Q: What does PBEsol give for IrO2 (001) [P4_2/mnm] (8.0 Å thick layer) (remark: doubtful: it includes the strain energy of another functional's geometry)?
A: The surface energy is 2.80 J/m2.

Q: What does rev-vdW-DF2 give for S_Br in InBr [Cmcm] (S doping level: 8.33%)?
A: The lattice constant a is 4.617 Å, the lattice constant b is 12.23 Å, the lattice constant c is 4.324 Å, the mean distance from the doped site to its 5 nearest neighbours is 2.876 Å and the change in volume per atom is -5.212 %.

Q: What does PBEsol give for HfTaSi (010) [Amm2] (5.3 Å thick layer)?
A: The density of states within about 0.2 eV of the Fermi level is 0.658 states/eV per atom.

Q: What does PBEsol give for Sc_Ti in C15 TiCo2 [Fd-3m] (Sc doping level: 25%)?
A: The density of states within about 0.4 eV of the Fermi level is 1.357 states/eV per atom.

Task: estimate the WC result for Bi substituting for Hf in HfSnO4 [Cmmm] (1 in 4) (remark: doubtful: it includes the strain energy of another functional's geometry).
Answer: substitution energy 8.08 eV

Task: estimate the PBE+D4 result for a sheet of InSbSe3 [R3m] (2 layers) (remark: doubtful).
Answer: electron affinity 4.44 eV

Task: estimate the LDA result for Sc3In2N5 [R-3m].
Answer: static dielectric constant 42.6

Task: estimate the PBEsol result for a neutral Nb vacancy (next to 4 C and 2 N) in Nb2CN [Pmm2] (32-atom cell).
Answer: mean outward shift of the defect site's first shell of neighbours 0.149 Å and largest shift of a host atom 0.183 Å

Task: estimate the r²SCAN+rVV10 result for Ca_Ba in Ba2ZrRuO6 [P4/mmm] (site fraction 1/8).
Answer: density of states within about 0.4 eV of the Fermi level 0.206 states/eV per atom, spin polarisation near the Fermi level -78.24 %, net spin moment of the cell 8.406 μB and largest spin moment on one atom 1.169 μB

Task: estimate the PBEsol result for LaAu (110) [Pm-3m] (21.0 Å thick layer).
Answer: surface energy 0.77 J/m2

Task: estimate the PBEsol result for Sn_Al in MgScAlO4 [R3m] (1 in every 4, with +0.5% equibiaxial strain parallel to (0001) in the ordered crystal's frame) (remark: doubtful: it includes the strain energy of another functional's geometry).
Answer: substitution energy 6.34 eV

Q: What does RPBE give for beta-PtI2 (010) (17.0 Å thick layer) (remark: doubtful: it includes the strain energy of another functional's geometry)?
A: The surface energy is 0.29 J/m2.

Task: estimate the PBEsol result for a neutral Sn vacancy in Ag6ZnSn [Pmm2] (32-atom cell, from the pure elements).
Answer: formation energy 1.18 eV

Q: What does PBE give for AuCuSn2 (11-20) [P-3m1] (8.6 Å thick layer)?
A: The work function is 4.42 eV.

Q: What does PBE give for HfTaN2 [Amm2]?
A: The density of states within about 0.4 eV of the Fermi level is 0.315 states/eV per atom.

Task: estimate the HSE06@PBE result for HfS3 [P2_1/m].
Answer: computed band gap 2.00 eV
In experiments on it, the optical gap is 1.95 eV (ZrSe3 type, diffuse reflectance spectroscopy).

Q: What does revPBE give for Cl_O in InCu3O2 [R-3m] (site fraction 1/8)?
A: The density of states within about 0.4 eV of the Fermi level is 0.183 states/eV per atom.

Task: estimate the SevenNet-l3i5 (machine-learned potential) result for Ga2AlInSb4 [Pm].
Answer: volume 31.6 Å³/atom

Task: estimate the LDA result for a sheet of PtS2 [P-3m1] (layer count 3).
Answer: ionization potential 5.34 eV

Q: What does PBE give for Va_In (q = 0) (next to 4 As) in InGaPAs [P3m1] (vs. pure elements, 32 atoms/cell) (remark: doubtful: it includes the strain energy of another functional's geometry)?
A: The formation energy is 1.50 eV.

Task: estimate the PBE result for Va_Ge (q = 0) (site 2 of 2) in SiGe5N8 [I-4] (supercell size: 28 atoms).
Answer: net spin moment of the cell 4.001 μB and largest spin moment on one atom 0.489 μB

Task: estimate the PBE+D3 result for InGaAsSb (11-20) [P3m1] (8.6 Å thick layer) (remark: doubtful: it includes the strain energy of another functional's geometry).
Answer: surface energy 0.39 J/m2

Q: What does PBE+D3(BJ) give for a sheet of WMoS4 [Cm] (2 layers) (remark: doubtful)?
A: The ionization potential is 5.35 eV.

Q: What does PBEsol give for Ga3AsSb2 [P3m1]?
A: The lattice constant a is 4.228 Å, the lattice constant c is 10.35 Å, the density is 5.466 g/cm³, the mean distance to the nearest neighbour is 2.553 Å and the shortest distance between two atoms is 2.467 Å.

Task: estimate the PBE+D3(BJ) result for Va_S (q = 0) in Mo2SSe3 [P3m1] (vs. pure elements, 24 atoms/cell).
Answer: formation energy 3.61 eV

Q: What does r²SCAN give for F_O (next to 2 Ti) in Pb2ZrTiO6 [Pmm2] (site fraction 1/24)?
A: The largest spin moment on one atom is 0.211 μB.

Task: estimate the HSE06@PBE result for LuAlO3 [R3c].
Answer: computed band gap 7.04 eV

Task: estimate the LDA result for rock-salt LiF (001) (13.7 Å thick layer).
Answer: surface energy 0.49 J/m2
In the lab, LiF (Fm-3m) shows a surface energy of 0.34 J/m² (single crystal).

Task: estimate the PBE result for Cd2Be3S4Te [Cm].
Answer: density of states within about 0.4 eV of the Fermi level 0.102 states/eV per atom

Q: What does r²SCAN give for Bi_Te in NiAs-type MgTe (site fraction 1/24)?
A: The substitution energy is 2.63 eV.

Q: What does SCAN give for HgInGaTe4 [I-4]?
A: The electron effective mass is 0.08 m_e.

Q: What does LDA give for baddeleyite-type HfO2 (010) (10.3 Å thick layer)?
A: The computed band gap is 1.86 eV.
As measured, bulk HfO2 (monoclinic, P21/c) has a band gap of 5.8 eV.